First-principles data

Compound  Symmetry  System  experimental value  Theory  Formation energy [eV/atom]
TiS3  P21/m  -  -  r2SCAN+rVV10  -1.16
Rb3In2Sb3  Cmcm  -  -  r2SCAN  -0.51
MoS$_{2}$  P-6m2  -  MoS2 (P63/mmc): formation enthalpy -276 kJ/mol  rev-vdW-DF2  -0.96
Ni3RhSi2  Pmc21  -  -  r2SCAN  -0.63
La$_{4}$RuAg  F-43m  -  -  r2SCAN  -0.26
BiNb3O9  P21  no spin  -  r2SCANh  -2.61
CuZn7Sn8As16  I-4  -  -  HSEsol  -0.21
ZrTiAs  I4/mmm  -  -  r2SCAN  -1.10
Cd2SeS  P3m1  -  -  r2SCAN+D4  -0.77
rock salt HfN  -  nonmagnetic calculation  HfN (Fm-3m): formation enthalpy -369.3 kJ/mol (298 K)  r2SCAN+rVV10  -2.00
CoSbTe  P2$_{1}$3  -  -  r2SCAN+rVV10  -0.16
Ag$_{4}$ZrTe$_{4}$  P2/m  -  -  r2SCAN+rVV10  -0.32
Sr2Pt3CuSi4  P-4m2  -  -  r2SCAN  -0.83
Ge4Te3Se  R3m  -  -  r2SCAN+rVV10  -0.06
HfGe  Immm  -  -  r2SCAN  -0.48
Ag$_{16}$Sn$_{7}$WTe$_{16}$Se$_{8}$  Pm  -  -  r2SCAN+rVV10  -0.12
KLuO$_{2}$  R-3m  -  -  r2SCAN  -3.02
Sr3WO6  P21/c  -  -  r2SCAN  -2.99
PdZnIn  Cmcm  -  -  r2SCAN+rVV10  -0.45
Dy$_{3}$CrO$_{6}$  R-3  -  -  r2SCAN  -3.54
La$_{2}$Pt$_{3}$ZnSi$_{4}$  P-4m2  -  -  r2SCAN  -1.07
Bi3AsS6  P21/m  -  -  r2SCAN+rVV10  -0.31
Cr2GaC MAX phase  P63/mmc  no spin  -  r2SCAN  -0.01
ordered Cu$_{2}$Cd$_{0.125}$Zn$_{0.875}$SiS$_{4}$  Cm  -  -  r2SCANh  -0.72